Crystal & Symmetry & Case & Method & Remark & Result \\
\hline
rock-salt titanium(IV) carbide & Fm3̄m & He interstitial migration, path: the lowest for long-range travel & PBEsol & not checked against measurements & diffusion energy barrier 0.38 eV; migration volume (positive if pressure raises the barrier) 1.0 Å3; rate of change of the diffusion barrier with equibiaxial tensile strain in the (001) plane, lowest value over orientations -154 meV/%; biaxial strain sensitivity of the activation energy for migration, (001) plane, tension positive, signed maximum over orientations 36 meV/%; lower limit over orientations of the slope of hopping barrier versus tensile strain, uniaxial loading along [100] -63 meV/%; maximum strain derivative of the migration barrier over orientations, uniaxial stress along [100] (tensile strain positive) 92 meV/% \\
ZrAl & Cmcm & interstitial Zr & PBEsol & the same calculation in r2SCAN missed its lab check on diffusion in compounds; its lowest form is Zr on Al's site plus Al interstitial & a-axis diffusion barrier 1.05 eV; total activation enthalpy of diffusion along [100], ΔHf + ΔHm, at stoichiometry and 300 °C 4.38 eV; diffusion barrier along [100] with the lowest metastable state along the pathway as the energy zero 0.95 eV; activation energy for migration along [010] 1.09 eV; b-axis diffusion activation energy, E_f + Em, stoichiometric crystal at 300 °C 4.42 eV; migration energy along b, referenced to the lowest-energy metastable state on the migration path 0.99 eV \\
zinc-blende GaP & F-43m & Mg migration by the interstitial mechanism, path: the lowest for long-range travel, charge +2 & PBEsol & not checked against measurements & diffusion energy barrier 0.96 eV; migration volume (positive if pressure raises the barrier) 2.9 Å3; slope of migration energy vs. tensile biaxial strain in the (001) plane -17 meV/%; lower limit over orientations of the slope of hopping barrier versus tensile strain, uniaxial loading along [110] -29 meV/%; maximum strain derivative of the migration barrier over orientations, uniaxial stress along [110] (tensile strain positive) 13 meV/% \\
Rh & Fm-3m & Ga migration by the vacancy mechanism, path: the lowest for long-range travel, on Rh's site, paired with a vacancy of Rh & r2SCAN & - & diffusion energy barrier 1.64 eV \\
cubic platinum dialuminide (PtAl₂) & Fm3̄m & Pt interstitial & RPBE & the same calculation in r2SCAN missed its lab check on diffusion in compounds & diffusion energy barrier 2.35 eV; activation enthalpy of diffusion, ΔHf + ΔHm, at stoichiometry and 300 °C 2.93 eV \\
cubic columbium carbide (NbC) & Fm3̄m & Al diffusion by exchange with a vacancy, on the Nb sublattice, in a pair with one Nb vacancy & HSE06 on r2SCAN geometries & not checked against measurements; a hybrid on so coarse a k-mesh is unreliable in a metal; activation energies built on it missed their lab check & activation energy for migration in three dimensions 4.55 eV \\
tetragonal moly disilicide (MoSi₂) & I4/mmm & Li diffusion by exchange with a vacancy, on the Si sublattice, in a pair with one Si vacancy & r2SCAN & not checked against measurements; activation energies built on it missed their lab check & activation energy for migration within the (001) plane 0.45 eV; upper bound on the barrier to 3D long-range migration, Em 1.89 eV; highest saddle-point energy for solute jumps, relative to the most stable solute–vacancy pair 0.05 eV \\
hexagonal tungsten monocarbide (WC) & P6̄m2 & Cu diffusion by exchange with a vacancy, on the C sublattice, in a pair with one C vacancy & PBEsol on r2SCAN geometries & not checked against measurements; activation energies built on it missed their lab check & activation energy for migration within the (001) plane 2.52 eV; upper bound on the barrier to 3D long-range migration, Em 5.39 eV; highest saddle-point energy for solute jumps, relative to the most stable solute–vacancy pair 0.66 eV \\